DFT results

[ωB97X-D3(BJ)] gas-phase ligand exchange NiCp(NO) + AlH3 → NiH(NO) + AlH2Cp (remark: spin-contaminated): internuclear separation of the reacting Ni–C bond in the first reactant = 2.14 angstrom, Mayer bond order in reactant 1 of the Ni–C bond involved in the reaction = 1.74, first reactant's Hirshfeld charge on nickel = 0.17 e
[ωB97X-D3(BJ)] the transition state of the gas-phase protolysis Ni(CH2CHCH2)Cp + PH3 → Ni(PH2)Cp + CH3CHCH2, singlet path: breaking Ni–C bond length = 2.05 angstrom, breaking-bond Ni-C MBO = 0.84, breaking H–P bond length = 1.70 angstrom, breaking-bond H-P MBO = 0.49, distance between the Ni and P atoms of the bond being made = 2.12 angstrom, BO_Mayer(Ni–P) of the forming bond = 0.93
[ωB97X-D3(BJ)] gaseous Ni(allyl)(hfac), name: (allyl)(hexafluoroacetylacetonato)nickel: center-to-ligand Ni-C separation = 1.986 angstrom, center-to-ligand Ni-O separation = 1.900 angstrom, O–Ni–O valence angle = 95 °, smallest O-Ni-allyl angle = 132 degrees, largest O-Ni-allyl angle = 133 degrees